Computed values

r2SCAN gives Au$_{4}$NF (I$\bar{4}$m2) (remark: doubtful) an energy of formation of 0.39 eV per atom.